Within RPBE//rev-vdW-DF2, the reaction Al(CH3CH(CH2)CH3)2(N(CH3)2)* → Al(CH3CH(CH2)CH3)(N(CH3)2)* + CH3CH(CH2)CH3* on Al-terminated D023-ZrAl3(110) (remark: no saddle was found on the path) is found to have a maximum energy along the proposed reaction path, relative to the adsorbed reactant of 0.25 eV and an E_max(proposed path) − E(gas-phase reactant) of -0.13 eV.
interstitial H near the interfaces of the Hf0.5Zr0.5O2/SiO2/Si(001) structure (0.7 Angstrom into the amorphous SiO2 layer from interface 2, the first SiO2–Hf0.5Zr0.5O2 interface, bonded to 1 O at charge +1, to 1 Hf at charge -1) was studied in hybrid DFT (HSE06) (remark: one site in one model; its depth differs with its charge; this method missed its lab check; includes rebonding), where its mass-weighted distortion ΔQ (+1/-1) equals 10.7 amu^½ Å.
the second transition state in the aqueous cleavage of the Si-N bond of Si(OH)3-N(CH3)SiH3 (a cluster model of SiCN) by HF (3 further explicit waters, etchant at 1 mol/L, associative path; at this point: Si-N breaks) was studied in B3LYP-D4/C-PCM, where its distance between the central Si and the leaving N equals 2.424 Å and its magnitude of the imaginary vibrational frequency equals 128 cm-1.
Mo(C6H6)(CO)3 adsorbed on Mo(110) precovered with 1.7 C6H6 per nm² (1.75 nm² cell) was studied in optB88-vdW//rev-vdW-DF2 (remark: the same calculation in rev-vdW-DF2 missed its lab check on clean surfaces), where its surface binding energy of the adsorbate, Eb (negative if bound) equals -5.18 eV.
Within r²SCAN+rVV10, Co_5 cluster on the clean AlN(10-10) surface (most favorable adsorption geometry found, cluster unreacted with the surface) (remark: this method missed its lab check; the program warned about an electronic state) is found to have an Eb/n relative to isolated adatoms (positive = attractive) of 0.83 eV, an adatom detachment energy (one atom, final state an isolated adatom) of 1.34 eV, an average binding energy per atom of the supported cluster, free-atom reference (positive = bound) of 3.55 eV and an energy required to break up into separate 3- and 2-atom clusters on the surface of 1.22 eV.
An O atom (of a hydroxyl; neighbours Ga at 1.85 Å (which has 4 O), Zn at 2.00 Å (4 O), Zn at 2.32 Å (5 O); H at 1.002 Å; 1.0 Å from the defect) at interstitial H (charge +1; as a hydroxyl; nearest metals Zn at 2.2 Å, Ga at 2.5 Å, Zn at 2.5 Å, Zn at 2.9 Å and Ga at 3.0 Å) in amorphous Ga-Zn oxide (Ga:Zn = 1:2) was studied in HSE06 on r²SCAN geometries (remark: such values missed their lab check; a learned potential made the glass; the sign means little, as η is near 1), where its NQCC C_Q for ¹⁷O equals 4.88 MHz and its asymmetry parameter η of the electric field gradient tensor equals 0.93.
Within DD-r²SCAN, Sb at the Y position (Sb_Y) in cubic Y2O3 (Y site type: 6 × O at mean 2.28 Å, spin polarization 1 μB at q = +1 and 0 μB at q = 0) (remark: one charge is never the lowest (negative U); such values missed their lab check) is found to have a vertical emission energy for radiative capture of an electron by the defect in charge state +1 of 1.90 eV and a vertical defect-to-conduction-band transition energy, initial charge 0 of 4.91 eV.
Ti_4 cluster supported on a MoTe2 monolayer (most favorable adsorption geometry found, cluster unreacted with the surface) was studied in HSE06+D3(BJ)//r²SCAN+rVV10 (remark: the same calculation in r2SCAN+rVV10 missed its lab check; rests on an intact structure that is metastable against reacting with the surface; the program warned about an electronic state), where its Eb/n relative to isolated adatoms (positive = attractive) equals 0.80 eV, its average binding energy per atom of the supported cluster, free-atom reference (positive = bound) equals 2.78 eV and its energy required to break up into separate 2- and 2-atom clusters on the surface equals 1.50 eV.
Within DFT (r2SCAN), α-phase Ga2O3 (space group R-3c) with 3.12% of the Ga atoms replaced by Ta (1.3×10²¹ cm⁻³) (periodic array of neutral dopants, at the undoped r2SCAN lattice, site symmetry 1) (remark: not checked against measurements; another form is close in energy, and other methods may prefer it) is found to have a ⟨Δa/a⟩ expected on full cell relaxation of 0.562 %, a Δc/c upon cell relaxation of 0.518 %, a stress-free strain perpendicular to c of 0.584 %, a doping-induced linear strain coefficient β (ε = βN) of 4.34 Å^3 and a computed energy gap change attributable purely to doping-induced lattice strain of -0.190 eV.
Within HSE06 on r²SCAN+rVV10 geometries, Al-doped, O-deficient tetragonal HfO2 (P42/nmc) with Al on 12.5% of cation sites and compensating vacancies on 3.12% of O sites (in-plane cell vectors of the polar phase's (111) plane scaled by -2% biaxial strain, own orientation of lowest energy, one special quasi-random Hf28Al4O62 cell) (remark: not checked against measurements; a more distorted form of the stress-free polar phase is lower; the tetragonal cell is distorted, and is tetragonal only on average) is found to have a ΔE_HOMO relative to the polar Pca2_1 film, aligned at the anions of -0.07 eV and a conduction band edge relative to that of the polar Pca21 film, with levels aligned at the anions of 0.43 eV.
Within harmonic transition-state theory on r²SCAN+rVV10//rev-vdW-DF2, AlH2I* → AlHI* + H* on Al/Cu-terminated θ-CuAl2(101) (remark: the same calculation in rev-vdW-DF2 missed its lab check on barriers) is found to have a log10 of the forward rate constant in s⁻¹ at 200 °C of 12.1, a log10 of the forward rate constant in s⁻¹ at 300 °C of 12.3, a log10 of the forward rate constant in s⁻¹ at 400 °C of 12.4, a log10 of the reverse rate constant in s⁻¹ at 300 °C, per site at unit coverages of 9.2 and a log10 of the reactive sticking coefficient at 300 °C of 0.0.
Within rev-vdW-DF2//r²SCAN+rVV10, the reaction SiCl2* → SiCl* + Cl* (decomposition of an adsorbed fragment; the group's Cl moves to a surface Si atom that is two bonds from its site) bridging the two atoms of one dimer (Si and Si) on otherwise clean Si0.5Ge0.5(001)-2×1, strained to the lattice of Si (−2.0%) (2.36 nm² cell) (remark: not checked against measurements; one random arrangement of the alloy) is found to have an energy of reaction to the product, lowest-energy site found of -0.13 eV.
Within DFT (r2SCAN), Be-for-Ta substitution in amorphous Ta50C25N25 (mean of the per-site values) (remark: not checked against measurements; a learned potential made the glass) is found to have a substitutional formation energy referenced to bulk Be and bulk Ta of 1.21 eV.
Ca-doped, O-deficient tetragonal Hf0.75Zr0.25O2 (P42/nmc) with Ca on 3.12% of cation sites and compensating vacancies on 1.56% of O sites (fully relaxed, single Hf23Zr8CaO63 SQS) was studied in DFT (LDA) (remark: not checked against measurements), where its shortest cell edge in the pseudocubic setting equals 5.020 Å, its length of the middle pseudocubic axis equals 5.021 Å and its pseudocubic long-axis length equals 5.096 Å.
Within r²SCAN+rVV10//rev-vdW-DF2, the reaction Rh(cod)(Cp)* → Rh(Cp)* + cod* on Rh(111) precovered with 7.6 CO per nm² (1.57 nm² cell, cod: 1,5-cyclooctadiene) (remark: the same calculation in rev-vdW-DF2 missed its lab check on clean surfaces' barriers; the barrier may be too high, as the path starts above the reactants' lowest state; any barrier to entering the layer is left out; DFT didn't follow the whole path; the slab's lower magnetic state isn't used) is found to have an apparent activation barrier, referenced to the gas-phase reactant of -0.67 eV.
the gas-phase dissociative ionization e⁻ + Co(iPr-amd)2 → Co(iPr-amd) + iPr-amd⁺ (rearranged) + 2 e⁻ (iPr-amd: N,N'-diisopropylacetamidinato) was studied in ωB97M-V//ωB97X-D3(BJ) (remark: not checked against measurements), where its thermodynamic energy threshold E_thr at 0 K equals 9.77 eV.
Within HSE06 ΔSCF on r²SCAN+rVV10 geometries, a C atom (bonded to H and 2 C, and to La of the surface; one of 2 alike) of intact adsorbed aniline on bare hexagonal La2O3(0001) (coverage 0.83 per nm²) (remark: its lab check passed, but had no case like this; a little less sure, as it converged slowly) is found to have a C 1s core-level binding energy (CLBE, from the surface's pre-adsorption vacuum level, aligned to one measured peak) of 289.86 eV.
A surface O atom (bonded to Ga and In, and to Ga of the adsorbate; 0.4 Å below the adsorbate-free surface's top heavy atom; one of 2 alike) beside the adsorbed product of the step O-H* + O-GaMe2* → (O)2GaMe* + CH4 (earlier: GaMe3 binds at O-H and loses Me as CH4) on amorphous InGaZnO4 with 6.9 OH groups/nm² (surface coverage 0.86 nm⁻²) was studied in r²SCAN ΔSCF on r²SCAN+rVV10 geometries (remark: its lab check passed, but had no case like this; one small patch, and a learned potential made the glass; the surface is metastable, as it has a lower form; the product may have lower forms), where its O 1s core-level binding energy (CLBE, from the surface's pre-adsorption vacuum level, aligned to one measured peak) equals 535.26 eV, its O 1s binding energy shift relative to the substrate peak equals 0.71 eV, its ΔBE_initial(O 1s) vs. substrate peak equals 0.32 eV and its O 1s final-state shift vs. the substrate line equals 0.39 eV.
diffusion of the pair of substitutional Cl and a vacancy on Al sites in bulk L12 Al3Sc was studied in RPBE (remark: not checked against measurements), where its migration energy (Em) equals 1.41 eV.
Within PBEsol on HSE06 geometries, a N vacancy adjacent to C at the N position (V_N–C_N) in BN (No. 216) (charge -1, spin 1/2, about Cs symmetry, nucleus: N with 4 B at 1.53 to 1.58 Å, 4.01 Å from the atom with the most spin, mean of 2 alike) is found to have an a_iso(¹⁴N) of 9.71 MHz, a ¹⁴N dipolar HFCC A_dip (A∥ = A_iso + 2A_dip) of 1.02 MHz, a ¹⁴N NQCC of 0.32 MHz and a Voronoi spin population of the atom of 0.019 electrons.
Within PBEsol on HSE06 geometries, Mg at the In position adjacent to Al at the In position (Mg_In–Al_In) in bixbyite In2O3 (charge 0, spin 1/2, on the In site with 6 O at a mean 2.18 Å and the In site with 6 O at a mean 2.19 Å, about C1 symmetry, nucleus: O with 1 Al at 1.93 Å, 2 In at 2.25 to 2.26 Å and 1 Mg at 2.28 Å, 2.54 Å from the atom with the most spin) (remark: a lower, rearranged state exists) is found to have a Fermi contact hyperfine coupling a_iso of ¹⁷O of -13.6 MHz, an A_dip(¹⁷O) (A∥ = A_iso + 2A_dip) of -29.1 MHz, a ¹⁷O nuclear quadrupole coupling e²Qq/h of -4.01 MHz and a Voronoi spin population of the atom of 0.189 electrons.
Within r²SCAN (VASP), O_Ge at the ISF on the (111) plane in Ge (No. 227) (defect charge of 0) (remark: not checked against measurements) is found to have a segregation energy at the site closest to the fault plane (negative = bound) of -0.135 eV and a change in fault energy per 1% of sites, estimated for a dilute random solid solution of -6.9 mJ/m².
Within r²SCAN+rVV10//rev-vdW-DF2, the reaction Al(Me-amd)Cl2* → AlCl2* + Me-amd* on Al-terminated NiAl(100) (Me-amd: N,N'-dimethylacetamidinate) (remark: the same calculation in rev-vdW-DF2 missed its lab check) is found to have an Ea from the adsorbed reactant of 0.82 eV and an apparent activation barrier, referenced to the gas-phase reactant of -2.91 eV.
aqueous HF + H3O⁺ attack breaking the Si-O bond of Si(CF3)(OH)2-OSiH3 (cluster model of a low-k dielectric film or a silane monolayer) (associative route in 1 M pre-associated etchant with 3 extra explicit solvent waters) was studied in LC-ωPBE-D3(BJ)/SMD//B3LYP-D4 (remark: this method missed its lab check), where its Gibbs free energy barrier at 25 °C (largest rise from the reactants or any preceding minimum) equals 44.2 kJ mol⁻¹ and its log10 of the per-bond transition state theory rate in s⁻¹ at 25 °C with 1 M preformed etchant complex equals 5.1.
Within hybrid DFT (HSE06), Cl adatom on free-standing monolayer BiOCl (remark: the same atoms are lower as another defect; such values missed their lab check) is found to have a donor level (+/0) above Ev of 0.35 eV, a donor level (+/0) below Ec of 3.42 eV and a defect level ε(+1/0) with respect to the vacuum level of -7.83 eV.
Within RPBE on r²SCAN geometries, Bi impurity in Ta4N5 (No. 87) (element-rich limits at μi = μi(pure element) or where a vacancy formation energy reaches zero, other compounds neglected) (remark: not checked against measurements; this route is in doubt) is found to have an equilibrium interstitial diffusion activation energy Q in the Ta-rich limit, measured from its lowest-energy site of 5.54 eV and an equilibrium interstitial diffusion activation energy Q in the N-rich limit, measured from its lowest-energy site of 6.72 eV.
Zn at the Ga position adjacent to Zn at the Ga position (Zn_Ga–Zn_Ga) in GaN (charge -1, spin 1/2, about Cs symmetry, nucleus: N with 3 Ga at 1.92 to 1.93 Å and 1 Zn at 2.02 Å, 3.21 Å from the atom with the most spin, mean of 2 alike) was studied in DD-PBE0 on HSE06 geometries, where its a_iso(¹⁴N) equals 8.32 MHz, its ¹⁴N dipolar HFCC A_dip (A∥ = A_iso + 2A_dip) equals 5.46 MHz and its Voronoi spin population of the atom equals 0.105 electrons.
Within r²SCAN+rVV10, beryllium-doped ZrO2 in the polar Pca2_1 phase, Be on 3.12% of cation sites with compensating V_O on 1.56% of O sites ((001)-oriented film at +2% epitaxial strain, biaxial, one Zr31BeO63 special quasirandom structure, uniform switching through the Pbcm phase, oxygen ions passing through the cation planes) is found to have a mean anion–cation relative displacement of 0.786 Å and an average effective charge carried by an anion during switching of -2.08 e.
Within DFT (r2SCAN), the P impurity at a coherent Ir(111)–Ru(0001) interface (solute coverage 1 atom per 0.77 nm², 1:1 coincidence cell, 0° rotation, Ru strained 0.5% and 0.5%) (remark: this method missed its lab check; an idealized interface, with no sites tried inside the Ru; the conductor would break within itself first) is found to have a change in ideal work of separation per segregant atom, Rice-Wang thermodynamic model, segregant on the Ru fracture surface (negative if embrittling) of -3.48 eV and a change in ideal work of separation per area, solute remaining on the Ru surface of -0.73 J m⁻².
Within RPBE-D3//r²SCAN+rVV10, HBr adsorbed on diamond(111), with one H on each top C atom (coverage 1.14 per nm², intact) (remark: not checked against measurements) is found to have an adsorption energy, negative when adsorption is favourable of -0.17 eV.
Within DD-r²SCAN, interstitial Ta (Ta_i) in α-Al2O3 (No. 167) (spin magnetic moments of 1 and 2 μB in charge states +2 and +1, respectively) (remark: one charge is never the lowest (negative U); such values missed their lab check) is found to have an emission FWHM at 0 K for electron capture in charge state +2 of 0.69 eV and a free-to-bound emission linewidth at 0 K (hole capture in charge state +1) of 0.69 eV.
Within hybrid DFT (HSE06), substitutional Zn on an Al site near the amorphous Al2O3/amorphous In3GaZn2O8 interface (5.2 Å into the amorphous Al2O3 from interface 1, at a site bonded to 5 O, Fermi level at the VBM of amorphous In3GaZn2O8, against hcp Zn and fcc Al) (remark: one site in one model; a hybrid's energy for a metal is a doubtful reference; not checked against measurements) is found to have an E_form(q = 0) of 6.41 eV and an E_form(q = -1) of 7.17 eV.